Compound	Symmetry	System	Theory	Remark	Result
a-In–Ga–Zn–O with cation ratio In:Ga:Zn = 1:2:1	-	O atom (neighbours Ga at 1.91 Å (which has 5 O), Ga at 2.14 Å (3 O), In at 2.16 Å (5 O), In at 2.26 Å (5 O); 3.78 Å from the defect) at an O vacancy holding one H (charge 0; as H on metal; the missing O was bonded to 2 Ga and 1 Zn; nearest metals Ga at 1.7 Å, Ga at 1.9 Å, Zn at 2.6 Å, Ga at 3.0 Å and Ga at 3.2 Å)	LAK on r²SCAN geometries	not checked against measurements; a learned potential made the glass; it may ionize in a larger cell; this form is never the stable one in HSE06	contact hyperfine parameter for O-17 -74.3 MHz; smallest-magnitude principal value of the ¹⁷O hyperfine tensor -66.2 MHz; intermediate-magnitude principal value of the ¹⁷O hyperfine tensor -66.3 MHz; principal ¹⁷O HFCC (largest in magnitude) -90.3 MHz
reaction Al(C2H5)3* → Al(C2H5)2* + C2H5* on Al/Ni-terminated NiAl(110) precovered with 3.0 (EtCp) per nm²	-	surface cell area 1.64 nm²	rev-vdW-DF2	this method missed its lab check on clean surfaces' barriers; it binds differently on the clean surface; the clean surface's cell may differ in width	ΔΔE_TS (covered − clean, each vs. gas phase) 1.43 eV
a-In–Ga–Zn–O with cation ratio In:Ga:Zn = 2:1:3	-	O atom (bonded to 2 In and 1 Ga at 1.87 to 2.12 Å), quenched sample no. 4, free of defects	r²SCAN	such values missed their lab check; a learned potential made the glass; the sign means little, as η is near 1	¹⁷O QCC (C_Q) 5.19 MHz; η_Q 0.91
single silicon atom on the (110) face of iridium	-	-	PBEsol	not checked against measurements	energy of adsorption from the free atom (negative for stable adsorption) -7.151 eV
zinc-blende GaAs	F-43m	Ga on As's site next to N on As's site, charge -1, spin 1/2, about C1 symmetry, nucleus: As with 4 Ga at 2.45 to 2.50 Å, 4.0 Å from the atom with the most spin	PBEsol on HSE06 geometries	-	quadrupole coupling constant e²qQ/h of ⁷⁵As -14.9 MHz; atomic spin population (Voronoi partitioning) 0.050 electrons
amorphous In-Zn mixed oxide with a molar In-to-Zn ratio of 1:2	-	In atom (bonded to 6 O; to 5 O without the defect; 3.85 Å from the defect) at interstitial H (charge -1; as a hydroxyl; nearest metals Zn at 2.4 Å, Zn at 2.4 Å, Zn at 2.4 Å, Zn at 2.4 Å and In at 2.5 Å)	HSE06 on r²SCAN geometries	such values missed their lab check, which had only other elements; a learned potential made the glass; it may ionize in a larger cell; metals trap two of the electrons, and in HSE06 such forms are almost never as stable as charge +1	¹¹⁵In quadrupolar coupling constant C_Q -177 MHz
wurtzite GaN	P63mc	Ca on Ga's site next to Zn on Ga's site, charge -1, spin 1/2, about Cs symmetry, nucleus: Ga with 4 N at 1.94 to 1.95 Å, 3.35 Å from the atom with the most spin	r²SCAN on HSE06 geometries	the isotropic part lacks core polarization; in a test radical the isotropic part was over 25% off the all-electron value	isotropic hyperfine parameter a(⁶⁹Ga) -10.1 MHz; anisotropic part (A∥ − a_iso)/2 of the ⁶⁹Ga hyperfine interaction 0.50 MHz
gas-phase conversion of MoF₆ to Mo(CH₃S)F₅ via protonolysis by CH₃SH with release of HF	-	-	ωB97X-D3(BJ)	-	length of the newly formed Mo–S bond in the first product 2.29 Å; Mayer's bond order for the new molybdenum-sulfur bond in the first-listed product 1.40; partial atomic charge (Hirshfeld) on Mo in product 1 0.99 e; length of the new hydrogen–fluorine bond in the second reaction product 0.93 Å; Mayer bond order between the newly bonded H and F atoms in the second product 0.97